Simulation summary

When CuO$_{2}$Zn (P-4m2, no. 115) is calculated with r2SCAN, the energy of formation is -1.03 eV/atom.
We ran PBEsol on AgAu$_{2}$In (F-43m, no. 216) and found that its energy of formation is -0.10 eV/atom.
When WMoSe4 (P-6m2) is calculated with MACE-MPA-0+D3(BJ) (machine-learned potential), the energy of formation is -0.65 eV/atom.
We ran MACE-MPA-0 (machine-learned potential) on Al$_{3}$AsIn$_{3}$P$_{5}$ (P3m1, no. 156) and found that its energy of formation is -0.38 eV/atom.